YPS (101) (Pnma), outermost layer Y, subsurface Y and S, from the bulk band edges by r²SCAN -> ionization potential 4.1 eV
YGaF$_6$ (100) (Fm$\bar{3}$m), outermost layer F, subsurface YGaF$_4$, from the bulk band edges by HSE -> electron affinity 2.8 eV
Sc2(SeO3)3 (P63/m), O vacancy, site 12i at 0.17 0.75 0.58 by r²SCAN with HSE06 band edges (remark: further charges may be stable) -> emission width at 300 K (electron capture at charge +1) 0.70 eV
InAlSb$_2$ (P$\bar{4}$m2), Si at the Al position ($\mathrm{Si_{Al}}$) by r²SCAN+rVV10 with HSE06 band edges -> transition level above valence band (+1/0) 1.05 eV, transition level below conduction band (+1/0) 0.21 eV
MgCdTe$_2$ (Cm), Li at the Cd position ($\mathrm{Li_{Cd}}$), Wyckoff position 2a (0.5, 0, 0.5) by r²SCAN+rVV10 with HSE06 band edges (remark: further charges may be stable) -> transition level above valence band (0/-1) 0.25 eV, transition level below conduction band (0/-1) 2.14 eV
8H-ZnS (P63mc), (21-30) surface, ending in ZnS (out of Zn3S3) over Zn2S2 (out of Zn3S3) and Zn2S2, from the bulk band edges by r²SCAN -> ionization potential 6.3 eV [experimental value: ZnS (phase not stated): ionisation energy 7.5 eV (photothreshold)]
β-Ga$_2$O$_3$, complex formed by Be at the Ga position and a H interstitial ($\mathrm{Be_{Ga}}$–$\mathrm{H_{i}}$) by HSE -> binding energy (positive if they attract) (Fermi level at the host's own trapped hole's level) 0.01 eV, binding energy (positive if they attract) (Fermi level at mid-gap) 0.97 eV, binding energy (positive if they attract) (Fermi level at the conduction band's bottom) 0.97 eV, binding energy (positive if they attract) (between neutral defects) 3.95 eV
K$_2$CoCl$_4$ (010) (P2$_1$/c), outermost layer Cl, subsurface KCl by r²SCAN+U+rVV10 -> moment within spheres of topmost atoms (Co) 2.57 μB
Zn$_{0.25}$Fe$_{0.75}$Cr$_2$O$_4$ (Fd$\bar{3}$m), substitutionally disordered alloy by r²SCAN+U -> mixing energy 1.8 meV/atom, interaction parameter 0.068 eV per shared site, net spin moment 0.43 μB/atom, density 5.10 g/cm³, volume above Vegard's law 0.1 %
TaNS (R$\bar{3}$m) by r²SCAN+rVV10 -> layer ionisation energy 6.68 eV, layer electron affinity 5.62 eV, layer thickness between outermost nuclei 5.96 Å, layer strain when freed 0.0 %, layer spacing in the crystal 9.11 Å, shortest contact between layers 3.72 Å
Li$_4$TaNb$_3$O$_{12}$ (R3), W at the Nb position ($\mathrm{W_{Nb}}$), Wyckoff position 3a (0, 0, 0.11) by r²SCAN with HSE06 band edges (remark: further charges may be stable) -> zero phonon line (hole capture at charge 0) 4.25 eV, relaxation energy (hole capture at charge 0) 0.68 eV, mean phonon energy (hole capture at charge 0) 64 meV, lower bound on the Huang Rhys factor (hole capture at charge 0) 10.5, classical barrier to nonradiative capture (hole capture at charge 0) 4.72 eV, emission peak if radiative (hole capture at charge 0) 3.57 eV
Rb2Li14Pb3O14 (Immm), Ce on Pb's site, site 4i at 0 0 0.23 by r²SCAN with HSE06 band edges -> transition level above valence band (+1/0) 0.79 eV, transition level below conduction band (+1/0) 2.64 eV